## amorphous HfO₂ with 6.7 OH/nm², reaction O-H* + HfCpCl3 → O-Hf(C5H5)Cl2* + HCl (HfCpCl3 = trichloro(cyclopentadienyl)hafnium) at a full inhibitor layer of aniline (bound by aniline + OH* → C6H6N* + H2O; 4.2 per nm²), lateral cell area: 1.19 nm²
HSE06-D3(BJ)//r²SCAN+rVV10 results
remark: not checked against measurements; one patch of a glass that a learned potential made
overall reaction energy, separated reactants to separated products: 2.29 eV